crystal, symmetry, system, functional, calculated electronic band gap [eV], measured
rhombohedral LuCsCl2Br2, "R3m, No. 160", at 2 GPa, r2SCAN, 4.82, -
tetragonal CdMgCs2P2, "P-4m2, No. 115", -, HSE06, 1.55, -
tetragonal Mn2GeSe4, "I-42m, No. 121", -1.6% uniaxial strain along [001], HSE12s, 2.12, -
monoclinic Ca2N2S, "C2/c, No. 15", -, SCAN, 0.00, -
triclinic C14H12F12I2N2, "P-1, No. 2", at 4 GPa, HSE06+D3(BJ), 5.11, -
monoclinic Bi2Te3, "C2, No. 5", -, LDA, 0.33, "Bi2Te3 (rhombohedral, R-3m): band gap = 0.14 eV"
rhombohedral PbLa2I2, "R-3m, No. 166", "+1% biaxial strain in the (001) plane, other dimensions held", M05-2X, 2.81, -
CoSnO3, R-3, -, HSE06, 2.76, -
tetragonal Pb3O4, "P4_2/mbc, No. 135", "-3.6% uniaxial strain along [110], other dimensions held", HSE06, 2.02, "unstrained Pb3O4 (red lead, P42/mbc): band gap = 2.14 eV"
orthorhombic Ni2Mn3Cr, "Amm2, No. 38", +2.4% biaxial strain in the (001) plane, r2SCAN, 0.00, -
monoclinic Ca8Te3SeF8, "C2/m, No. 12", -, HSE06, 2.53, -
Al5Ga3N8, C222, +1.5% uniaxial strain along [100], DD-r2SCANH, 4.27, -
GaInCr2O8, P-3m1, -, LDA+U, 1.74, -
orthorhombic FeSi2, -, at 4 GPa, M08-SO, 3.83, "FeSi2 (β, Cmce): band gap = 0.83 eV (single crystal, indirect, p-type, extrapolated to 0 K, exciton binding energy of 12.6 meV assumed, optical absorption)"
Ag4Cd2Sn2SOTe6, Cm, -, HSE06, 0.23, -
tetragonal Sn3CoBa, "I4mm, No. 107", +3.6% shear strain between [110] and [001], PBEsol+SOC, 0.00, -
Sr2RhCoSi2, P-4m2, +1.2% biaxial strain in the (001) plane, r2SCAN, 0.00, -
Ge3Se4, C2/m, -, HSE06, 0.00, -
tetragonal Ga7P5As2, "I-4m2, No. 119", on the lattice of In7P5As2, HSE06, 0.34, -
cubic Co4IrTa, "F-43m, No. 216", +0.75% biaxial strain in the (001) plane, PBEsol, 0.00, -
trigonal MoHf2Se3Te3, "P3m1, No. 156", -, r2SCAN, 0.00, -
orthorhombic MoCrV4, "Cmmm, No. 65", -, r2SCAN, 0.00, -
monoclinic KH2PO3S, "Cm, No. 8", -, PBE0@PBE, 6.77, -
tetragonal ZrHfSi2, "P4/mmm, No. 123", -, r2SCAN, 0.00, -